First-principles data

Calculations on the reaction ZrCl4* → Zr vacancy + ZrCl4(g) at a top Zr atom (originally bonded to 6 F) on β-ZrF4(100) (1.54 nm² cell) with rev-vdW-DF2//r²SCAN+rVV10 (remark: not checked against measurements; a state may be metastable) yield a desorption energy of the etch product of 1.45 eV.
With r²SCAN+rVV10//rev-vdW-DF2, we obtain for the H$_{2}$O(a) + O(a) → 2 OH(a) step on the CoAl(110) slab with both Al and Co in the terminating layer (remark: not checked against measurements; the slab's lower magnetic state isn't used) a reaction energy (each species adsorbed separately) of -0.85 eV.
Calculations on $\mathrm{Na_{Hf}}$ in monoclinic hafnium(IV) oxide [P2$_{1}$/c] (minimum-energy configuration at every charge state) with r²SCAN (remark: not checked against measurements) yield a lowest principal value of the elastic dipole (positive if it expands the crystal) (charge -3, Fermi level at the valence band top) of 5.8 eV, a middle principal value of the elastic dipole (positive if it expands the crystal) (charge -3, Fermi level at the valence band top) of 7.8 eV and a highest principal value of the elastic dipole (positive if it expands the crystal) (charge -3, Fermi level at the valence band top) of 20.1 eV.
Calculations on half-Heusler MgPdSb with LAK (remark: not checked against measurements) yield a ballistic conductance per area (across the (001) plane) of 0.650 ×10¹⁵ S/m², a ballistic conductance per area (across the (110) plane) of 0.639 ×10¹⁵ S/m², a ballistic conductance per area (across the (111) plane) of 0.674 ×10¹⁵ S/m² and a ballistic conductance per area (mean over all planes) of 0.655 ×10¹⁵ S/m².
With ωB97M-V//ωB97X-D3(BJ), we obtain for gas-phase dissociative attachment (e + Pt(C$_{2}$H$_{4}$)(CO)$_{3}$ → CO + Pt(C$_{2}$H$_{4}$)(CO)$_{2}$⁻) (remark: not checked against measurements) a thermochemical threshold energy at 0 K of -0.17 eV.
Calculations on an ordered monolayer of the silanetriol C12H28O3Si (O-H* + R-Si(OH)3 → O-Si(OH)2R* + H2O, R = dodecyl) on β-Si3N4(0001) with 6.0 OH and 6.0 NH per nm² (4 molecules per nm², 2 per cell) with rev-vdW-DF2 (remark: this kind of calculation missed its lab check; such changes were mostly too negative; the silanes aren't cross-linked) yield a change in work function on coating (the step in the vacuum level, with no band bending) of -1.65 eV.
Calculations on $\mathrm{I_{Se}}$ in gamma-indium(II) selenide [R3m] (3a site, CN = 3 (In), d$_{avg}$ = 2.65 Å) with r²SCAN+rVV10 with HSE06 band edges + a hydrogenic model with r²SCAN's band mass (remark: this method missed its lab check) yield a transition level above valence band (+1/0) of 1.14 eV and a transition level below conduction band (+1/0) of 0.02 eV.
In the lab, TiSi2 (Fddd) shows a work function of 3.95 eV. Calculations on the (113) surface plane of orthorhombic titanium disilicide (TiSi$_{2}$) [Fddd] (outer planes as cut: Si/Si/Si/Si at depths of 0.0/0.6/0.8/1.4 Å, axes: 4.8 × 8.3 × 8.5 Å) with optB88-vdW//rev-vdW-DF2 (remark: not checked against measurements) yield a work function of 4.97 eV.